{"compound": "BaAg2SiS4", "space_group": "#23", "system": "(010) surface plane", "method": "r2SCAN+rVV10", "ionization potential (IP) [eV]": 5.3}
{"compound": "Ta4Nb2C5", "space_group": "C2/m", "system": "neutral Ta vacancy, Ta-rich", "method": "r2SCAN meta-GGA", "formation enthalpy [eV]": 3.6}
{"compound": "La2B4O9", "space_group": "#2", "method": "r2SCAN+U ΔSCF, scaled to measurement", "estimated lowest 4f→5d absorption energy of Ce³⁺ [eV]": 4.05}
{"compound": "CaAg", "space_group": "#63", "system": "(010) surface plane", "method": "RPBE", "remark": "on (010), next to Ag and Ca", "activation barrier E_a for N2(ads) dissociation calculated with the RPBE functional [eV]": 2.41, "RPBE energy barrier for dissociative chemisorption of N2(g) [eV]": 2.27, "final-state energy E_FS for N2 dissociation (adjacent fragments, RPBE) [eV]": 1.94, "RPBE energy of the N2 dissociation transition state relative to the gas-phase molecule and clean surface [eV]": 2.265}
{"compound": "TiW2Re", "space_group": "Immm", "system": "(112) surface", "method": "RPBE", "adsorption energy of intact CO (RPBE) [eV]": -1.82}
{"compound": "SnO2", "space_group": "#164", "method": "r2SCAN meta-GGA", "total magnetic moment per atom [μ_B/atom]": 0.0}
{"compound": "Al3O3N", "space_group": "#166", "system": "(02-21) surface plane", "method": "r2SCAN meta-GGA", "E_surf [J/m^2]": 2.2}
{"compound": "CaGeF6", "space_group": "#148", "method": "r2SCAN meta-GGA", "atomic volume [Å³ per atom]": 14}
{"compound": "ScGaO3", "space_group": "#62", "method": "r2SCAN meta-GGA", "shear modulus μ [GPa]": 94, "elastic modulus (E) [GPa]": 245}
{"compound": "K2BeSnTe4", "space_group": "#121", "system": "(100) surface plane", "method": "r2SCAN+rVV10", "E_surf [J/m^2]": 0.3}
{"compound": "PbAl2Ge2O8", "space_group": "#147", "method": "r2SCAN+rVV10", "crystal density [g/cc]": 4.67, "energy relative to the most stable decomposition products [meV atom⁻¹]": 54, "E_coh per atom [eV/atom]": 5.52}
{"compound": "CaGeO3 perovskite", "space_group": "#62", "system": "(210) surface plane", "method": "r2SCAN meta-GGA", "E_surf [J/m^2]": 1.3}